Simulation summary

- TaVPt2 (space group C2/m): r2SCAN mean interatomic distance between vanadium and its 12 nearest neighbouring atoms 2.767 Å, mean interatomic distance between tantalum and its 12 nearest neighbouring atoms 2.793 Å
- TiV2Ta3Ge3 (titanium vanadium tantalum germanide) (space group Amm2, orthorhombic): r2SCAN mean interatomic distance between vanadium and its 12 nearest neighbouring atoms 2.826 Å
- VB3 (vanadium boride) (space group C2/m, monoclinic): r2SCAN mean interatomic distance between vanadium and its 12 nearest neighbouring atoms 2.258 Å